DFT results

When the recoil ejection of SiF from the surface of initially bare Si(100), with buckled dimers (p(2×2)), then modified (added F: 5.1 per nm²) (kick along the outward normal to the group SiF as a whole, which has 3 Si-Si bonds to the surface and whose Si lies 1.51 Å below the highest atom, 1.18 nm² cell at 0 K, one trajectory after a recoil of 8.243 eV) is calculated with r2SCAN molecular dynamics, the Δz of SiF at 9.11 fs is 0.52 Å, the Δz of SiF at 19.12 fs is 1.02 Å, the Δz of SiF at 31.21 fs is 1.51 Å, the Δz of SiF at 46.28 fs is 2.02 Å, the Δz of SiF at 62.44 fs is 2.50 Å and the Δz of SiF at 83.3 fs is 3.03 Å.